First-principles data

* monoclinic MoO8RbVZn2 (space group P2_1/c, no. 14): r2SCAN+U atomic volume 18.2 Å3/atom
* tetragonal Ag2GeTe4Zn (space group I-4, no. 82): HSE06+D3 calculated electronic band gap 1.05 eV